DFT results

When Nb8PdGe2Sb4 (space group #121) is calculated with r²SCAN, the field gradient Vzz (Sb) is 5.76 ×10²¹ V/m², the field gradient's asymmetry (Sb) is 0.36, the quadrupole coupling size (Sb) is 75.6 MHz and the highest NQR line (Sb) is 22.1 MHz.
When FrLiCdS2 (space group #119) is calculated with r²SCAN+rVV10, the field gradient Vzz (Cd) is 4.25 ×10²¹ V/m², the field gradient's asymmetry (Cd) is 0.00, the field gradient Vzz (S) is 6.26 ×10²¹ V/m², the field gradient's asymmetry (S) is 0.88, the quadrupole coupling size (S) is 10.5 MHz and the highest NQR line (S) is 5.89 MHz.
We ran r²SCAN on ZnPd2PtO6 (space group #65) and found that its field gradient Vzz (Zn) is 6.72 ×10²¹ V/m², its field gradient's asymmetry (Zn) is 0.34, its quadrupole coupling size (Zn) is 19.8 MHz and its highest NQR line (Zn) is 5.82 MHz.
When BaZnSe2 (space group #62) is calculated with r²SCAN+rVV10, the field gradient Vzz (Ba) is -3.55 ×10²¹ V/m², the field gradient's asymmetry (Ba) is 0.75, the quadrupole coupling size (Ba) is 20.3 MHz, the highest NQR line (Ba) is 11.0 MHz, the field gradient Vzz (Zn) is -5.49 ×10²¹ V/m² and the field gradient's asymmetry (Zn) is 0.06.
When thorium hexaboride (ThB6) (space group #221) is calculated with r²SCAN, the field gradient Vzz (Th) is 0.00 ×10²¹ V/m², the field gradient Vzz (B) is -0.91 ×10²¹ V/m², the field gradient's asymmetry (B) is 0.00, the quadrupole coupling size (B) is 0.891 MHz and the highest NQR line (B) is 0.446 MHz.
We ran r²SCAN+rVV10 on Cs3InO3 (space group #12) and found that its field gradient Vzz (In) is 15.0 ×10²¹ V/m², its field gradient's asymmetry (In) is 0.13, its quadrupole coupling size (In) is 281 MHz and its highest NQR line (In) is 46.7 MHz.
We ran r²SCAN+rVV10 on AuSeO4 (space group #2) and found that its field gradient Vzz (Se) is -9.19 ×10²¹ V/m² and its field gradient's asymmetry (Se) is 0.40.
When RbCu2CrS4 (space group #40) is calculated with r²SCAN, the field gradient Vzz (Rb) is -1.59 ×10²¹ V/m², the field gradient's asymmetry (Rb) is 0.75, the quadrupole coupling size (Rb) is 5.12 MHz and the highest NQR line (Rb) is 2.79 MHz.
When BaMg30FeO32 (space group #123) is calculated with r²SCAN+U, the field gradient Vzz (Ba) is 1.36 ×10²¹ V/m², the field gradient's asymmetry (Ba) is 0.00, the quadrupole coupling size (Ba) is 7.73 MHz, the highest NQR line (Ba) is 3.87 MHz, the field gradient Vzz (Fe) is 4.71 ×10²¹ V/m² and the field gradient's asymmetry (Fe) is 0.00.
We ran r²SCAN on Sc6Mg5Ga (space group #65) and found that its field gradient Vzz (Ga) is 0.73 ×10²¹ V/m², its field gradient's asymmetry (Ga) is 0.17, its quadrupole coupling size (Ga) is 3.03 MHz and its highest NQR line (Ga) is 1.52 MHz.
When RbKCdCl4 (space group #107) is calculated with r²SCAN+rVV10, the field gradient Vzz (Rb) is -2.04 ×10²¹ V/m², the field gradient's asymmetry (Rb) is 0.00, the quadrupole coupling size (Rb) is 6.57 MHz, the highest NQR line (Rb) is 3.28 MHz, the field gradient Vzz (K) is -0.71 ×10²¹ V/m² and the field gradient's asymmetry (K) is 0.00.
We ran r²SCAN on PdCu7Zn4 (space group #2) and found that its field gradient Vzz (Pd) is 2.43 ×10²¹ V/m², its field gradient's asymmetry (Pd) is 0.56, its quadrupole coupling size (Pd) is 38.8 MHz and its highest NQR line (Pd) is 11.0 MHz.